Computed values

CeLa3N6Nd2 (C2/m, monoclinic) by r²SCAN -> interband ε2 (0.5 eV) 4.4, interband ε2 (0.75 eV) 5.5, interband ε2 (1 eV) 9.2, interband ε2 (1.25 eV) 3.1, interband ε2 (1.5 eV) 1.3, interband ε2 (2 eV) 4.1
Ca2IrPt3Si4 (P-4m2) by r²SCAN -> interband ε2 (0.5 eV) 44, interband ε2 (0.75 eV) 49, interband ε2 (1 eV) 39, interband ε2 (1.25 eV) 35, interband ε2 (1.5 eV) 26, interband ε2 (2 eV) 14